Calculated properties

Formula	Symmetry	Case	Functional	Remark	Result
PbGe3	No. 115	on the lattice of SnGe3	r2SCAN meta-GGA	-	D(E) averaged from about 0.2 eV below to about 0.2 eV above EF 0.057 states/eV per atom
Ti2WHf3	P4/mmm	-	HSEsol	-	D(E) averaged from about 0.2 eV below to about 0.2 eV above EF 1.267 states/eV per atom
Ga3LaMg4	No. 123	-	r²SCAN+SOC	-	D(E) averaged from about 0.2 eV below to about 0.2 eV above EF 0.348 states/eV per atom
CoAl	No. 62	-	HISS	-	D(E) averaged from about 0.2 eV below to about 0.2 eV above EF 0.342 states/eV per atom
Co4CuAl5	R-3m	+1% biaxial strain in the (0001) plane	r2SCAN meta-GGA	-	D(E) averaged from about 0.2 eV below to about 0.2 eV above EF 0.584 states/eV per atom; strain energy Es 3.002 meV/atom; mean in-plane stress (negative in compression) 4.091 GPa
Mg4MnPd5	P4/mmm	-	PBEsol+SOC	not the ground state; doubtful	D(E) averaged from about 0.2 eV below to about 0.2 eV above EF 0.337 states/eV per atom
CoNb4	No. 72	-	GGA-PBEsol	-	D(E) averaged from about 0.2 eV below to about 0.2 eV above EF 1.036 states/eV per atom
Hf5C4As	No. 71	-	HSE06 hybrid DFT	-	D(E) averaged from about 0.2 eV below to about 0.2 eV above EF 0.131 states/eV per atom